Computed values

delta-Sb2Te, Be_Sb (site 1 of 3), substituted fraction x = 1/24 | r2SCAN-L (remark: doubtful: it includes the strain energy of another functional's geometry) | substitution energy 0.96 eV
V4InC2Sb in P-6m2, W substituting for V (site 2 of 2), 1 in 16 | optB88-vdW (remark: doubtful: it includes the strain energy of another functional's geometry) | substitution energy 0.90 eV
orthorhombic RbK2I3 in Immm, orthorhombic, Sr_K, substituted fraction x = 1/10 | r2SCAN+SOC (remark: doubtful: it includes the strain energy of another functional's geometry) | substitution energy 1.40 eV
NiAs-type SnCu, Au_Cu, substituted fraction x = 1/16 | DFT-PBEsol | substitution energy -0.27 eV
A15 Nb3Ge in Pm-3n, cubic, Ni_Ge, substituted fraction x = 1/8 | DFT-PBEsol | substitution energy 1.33 eV
Ba2BiTaO6 in R-3, Cs substituting for Ba, 1 in 8 | DFT-PBEsol (remark: doubtful) | substitution energy 3.51 eV
tetragonal Au9AgIn2 in P4/mmm, tetragonal, Ni_Au (site 2 of 4), substituted fraction x = 1/18 | r2SCAN+rVV10 (remark: doubtful: it includes the strain energy of another functional's geometry) | substitution energy 0.22 eV
PtNiCu2Al6 in Cm, Ir substituting for Pt, 1 in 4 | MACE-MPA-0 (machine-learned potential) | substitution energy 0.18 eV
rhombohedral BaB2GeO6 in R-3, rhombohedral, Al_Ge, substituted fraction x = 1/7 | DFT-PBEsol | substitution energy -1.54 eV
rock-salt ZrC in Fm-3m, Ca substituting for Zr, 1 in 16 | BEEF-vdW (remark: doubtful: it includes the strain energy of another functional's geometry) | substitution energy 4.17 eV
Ga8PAs6Sb in Pm, Sn substituting for As (site 6 of 6), 1 in 12 | DFT-HSE06 (remark: doubtful: it includes the strain energy of another functional's geometry) | substitution energy 1.98 eV
triclinic Cs2MnSnTe4 in P-1, triclinic, Fe_Mn, substituted fraction x = 1/4 | r2SCAN+rVV10 (remark: doubtful: it includes the strain energy of another functional's geometry) | substitution energy 1.37 eV